| crystal | case | theory | remark | reactant adsorption energy (negative if bound) [eV] | final-state energy with the by-product desorbed, referenced to the isolated reactants [eV] | reaction energy at the best site found, after byproduct desorption and relative to the separated reactants [eV] | reaction energy from isolated reactants to adsorbed products (before desorption) [eV] | desorption energy of the gas-phase product [eV] |
|---|---|---|---|---|---|---|---|---|
| amorphous SiO2 with 4.1 OH per nm² | reaction O-H* + Si2Cl6 → O-SiCl3* + SiHCl3 (first ligand exchange; SiCl3 = trichlorosilyl), 1.45 nm² cell | r2SCAN+rVV10 | not checked against measurements; one patch of a glass that a learned potential made | -0.72 | -1.42 | -1.56 | -2.05 | 0.63 |